{"formula": "BO on tetragonal WSi2(112) with Si termination", "xc": "rev-vdW-DF2", "shortest B-Si distance (adsorbate B, surface Si) [Å]": 2.06, "shortest B-W distance (adsorbate B, surface W) [Å]": 2.17, "shortest O-Si distance (adsorbate O, surface Si) [Å]": 1.76, "B–O bond length in the adsorbate [Å]": 1.35}
{"formula": "BH3 adsorbed on bare C54-TiSi2(001)", "case": "coverage 0.64 per nm², intact", "xc": "rev-vdW-DF2", "remark": "the slab relaxes otherwise than in r2SCAN+rVV10; may include a relaxation of the slab itself; the thin slab distorts; the surface is metastable, as it has a lower form; a bond of the surface opens", "shortest adsorbate–surface B–Si distance [Å]": 2.01}